{"compound": "Lu₂PN₂", "space_group": "I4/mmm", "method": "PBEsol", "volume [Å³ per atom]": 15}